Calculated properties

* orthorhombic titanium orthosilicate (space group Cmmm), lattice parameters set to SnSiO₄ values: r2SCAN+rVV10 computed E_g 1.43 eV
* tetragonal Cd₂ZnTe₃ (space group I4̄m2), under 3 GPa: DFT (PBEsol) computed E_g 0.95 eV
* trigonal Ga₂AlNP₂ (space group P3m1): DFT (PBEsol) computed E_g 0.00 eV
* SnSi7 (space group P-43m), +0.5% biaxial strain in the (001) plane: PBE0 computed E_g 1.51 eV